Calculated properties

AcZnAsO (space group P4/nmm, tetragonal) was studied in HSE, where its ΔE$_{f}$ equals -2.02 eV atom⁻¹.